DFT results

trigonal Zr<sub>3</sub>Ta<sub>2</sub>C<sub>2</sub>N<sub>2</sub> (P-3m1, No. 164)
functional: DFT-r2SCAN
crystallographic density D<sub>x</sub>: 9.84 g/cc
formation energy with respect to competing phases: 22 meV/atom
atomization energy per atom: 7.75 eV/atom
density of states at the Fermi level: 0.35 per eV per atom

monoclinic RbMg<sub>6</sub>(BF<sub>4</sub>)F<sub>12</sub> (P2<sub>1</sub>/m, No. 11)
functional: DFT-r2SCAN
E<sub>form</sub>: -3.65 eV/atom

trigonal CsY<sub>5</sub>Ni<sub>4</sub>Bi<sub>4</sub>Te<sub>2</sub> (P-3m1, No. 164)
functional: r²SCAN+rVV10
E<sub>form</sub>: -0.96 eV/atom

cubic BeThO<sub>3</sub> (Pm-3m, No. 221)
functional: DFT-HSE06
calculated bandgap energy: 3.99 eV

tetragonal Zn<sub>3</sub>Ge<sub>7</sub>P<sub>6</sub> (P-42m, No. 111)
functional: DFT-r2SCAN
net spin moment: 0.00 μB per atom

hexagonal Zr<sub>5</sub>PdSn<sub>3</sub> (P6<sub>3</sub>/mcm, No. 193)
functional: DFT-r2SCAN
volume: 21.5 A^3/atom

tetragonal Ni<sub>2</sub>Pt (P4/mmm, No. 123)
functional: DFT-r2SCAN
crystallographic density D<sub>x</sub>: 14.06 g/cc
formation energy with respect to competing phases: 104 meV/atom
atomization energy per atom: 4.99 eV/atom
density of states at the Fermi level: 1.11 per eV per atom

Cu2MgRe2Cl12 (P2)
functional: r²SCAN+rVV10
crystallographic density D<sub>x</sub>: 4.09 g/cc
formation energy with respect to competing phases: 70 meV/atom
atomization energy per atom: 3.50 eV/atom

Ta2Mo2O11 (R-3m)
functional: DFT-r2SCAN
B<sub>0</sub>: 47 GPa

Te4O9 (R-3)
functional: r²SCAN+D4
E<sub>form</sub>: -1.08 eV/atom

rhombohedral NbW<sub>2</sub>S<sub>5</sub>Cl (R3m, No. 160)
functional: HSE06+D3
net spin moment: 0.00 μB per atom

(21-30)-oriented hexagonal La<sub>2</sub>Th surface (P6/mmm, No. 191)
functional: r²SCAN+rVV10
remark: perhaps lowered by a distortion
surface formation energy: 1.05 J m⁻²

rhombohedral Mg<sub>2</sub>In<sub>2</sub>Se<sub>5</sub> (R3m, No. 160)
functional: r²SCAN+rVV10
exfoliation energy (E<sub>exf</sub>): 36.2 meV Å⁻²
exfoliation energy E<sub>exf</sub> (dispersion term omitted): 22.0 meV Å⁻²

YTh5 (P-3m1)
functional: DFT-r2SCAN
modulus of elasticity in shear: 37 GPa
Young modulus: 89 GPa

monoclinic K<sub>2</sub>TiO<sub>2</sub>(O<sub>2</sub>) (C2/c, No. 15), start: r²SCAN
functional: GW (G0W0 from r²SCAN)
calculated bandgap energy: 6.03 eV

GaAl2P3 (Cc)
functional: DFT-r2SCAN
crystallographic density D<sub>x</sub>: 2.93 g/cc
formation energy with respect to competing phases: 3 meV/atom
atomization energy per atom: 4.03 eV/atom